a-InGaZnO<sub>4</sub> with OH (reconstructed) + 3.4 HCl nm⁻², recoil ejection of Cl from the surface, outermost Cl atom with 1 Cl-Zn bond to the surface, recoil along the outward surface normal, 1.16 nm² cell, 0 K; r2SCAN molecular dynamics (remark: not checked against measurements; a learned potential made the glass); estimated final outward KE of ejected Cl following a recoil of 6.663 eV 1.41 eV